First-principles data

compound & symmetry & system & method & remark & result \\
\hline
Zn2MgSeTe2 & Imm2 & - & DFT-r2SCAN & - & calculated E_g (direct) 2.144 eV \\
Mo3Ti & Immm & - & HSE03 & - & density of states within about 0.2 eV of the Fermi energy 0.495 states/eV per atom; average band velocity magnitude at E_F 5.746 10⁵ m/s \\
Ga2CO & R-3m & - & DFT-PBEsol & - & arithmetic mean of the Voigt and Reuss shear moduli 69.20 GPa; aggregate Young's modulus Y (VRH) 183.1 GPa; C11 287.3 GPa; C12 154.7 GPa; C13 79.55 GPa; C33 348.5 GPa \\
Al2Ga3N3P2 & R3m & - & DFT-r2SCAN & - & calculated bandgap energy 0.0 eV \\
AuNb3 & Pm-3n & ε_biax = +0.5% in the (110) plane & DFT-PBEsol & - & lowest ω_opt(Γ) (< 0 if imaginary) 81.69 cm^-1 \\
Fe2O5 & C2/m & cell parameters taken from Ru2O5 & DFT-PBEsol & - & net magnetic moment μ 0.8 μB/atom \\
TlScCdF6 & P312 & on the lattice of CsScCdF6 & DFT-r2SCAN & without LO-TO splitting & top zone-centre optical mode 466 cm^-1 \\
ZnCdGeO4 & Imma & - & DFT-r2SCAN & - & ΔH_f -1.5 eV/atom \\
Pt2VTa & P4/mmm & - & PET-OMAD-S (machine-learned potential) & - & mean atomic volume 15 Å3/atom \\
LiIrBi2O6 & R3 & -3.6% biaxial strain in the (11-20) plane & DFT-PBEsol & - & mean atomic volume 12 Å3/atom \\
TaTiC2 & Pmmn & - & DFT-PBEsol & - & density of states within about 0.2 eV of the Fermi energy 0.282 states/eV per atom \\
manganese(II) metasilicate & R-3 & cell parameters taken from MnGeO3 & DD-RSH-CAM & - & calculated bandgap energy 6.2 eV \\
CsC2O2 & C2/m & - & DFT-PBEsol & - & mean atomic volume 19 Å3/atom \\
HgLiRbF6 & P312 & - & DFT-PBEsol & - & density of states within about 0.2 eV of the Fermi energy 1.114 states/eV per atom \\
Cd7MgSSe7 & P3m1 & (0001)-plane biaxial strain: -1.5%, cell clamped out of plane & DFT-r2SCAN & without LO-TO splitting & top zone-centre optical mode 317 cm^-1 \\
VRu2Zn & P4/mmm & - & DFT-PBEsol & - & calculated bandgap energy 0.0 eV \\
EuMnSbF & Pmmn & - & SOGGA11-X & - & calculated bandgap energy 2.9 eV \\
ScYCa4Te6 & C2/m & - & MACE-MPA-0 (machine-learned potential) & without LO-TO splitting & top zone-centre optical mode 182 cm^-1 \\
Sc3In3AlN7 & R3m & - & DFT-PBEsol & - & lowest ω_opt(Γ) (< 0 if imaginary) 67.06 cm^-1 \\
TiZrRa2O6 & Fm-3m & - & r2SCAN+D3(BJ) & - & mean atomic volume 14 Å3/atom \\
Al2Sr2Si2PN5 & P1 & - & DFT-r2SCAN & - & directional harmonic mean hole mass ⟨1/m_h*⟩⁻¹ 0.910 m_e; Γ-point frequency of the computational cell's topmost phonon branch 967.9 cm^-1; energy of mixing ΔE_mix (reference states: SrAlSiN3 and SrAlSiP3, both in space group P21) 107.1 meV atom⁻¹ \\
In2Ni3Ge & P6/mmm & ε_biax = -1.6% in the (11-20) plane & PET-MAD-S 1.6 (machine-learned potential) & - & lowest ω_opt(Γ) (< 0 if imaginary) 56.12 cm^-1 \\
MgKSb & P4/nmm & - & DD-r2SCANH & - & calculated bandgap energy 2.3 eV \\
CuLa2 & P-3m1 & - & DFT-r2SCAN & - & lowest ω_opt(Γ) (< 0 if imaginary) 43.23 cm^-1 \\